* Ge5SiN8 [R-3m]: DFT-PBEsol hole effective mass m_h* harmonically averaged over directions 0.756 m_e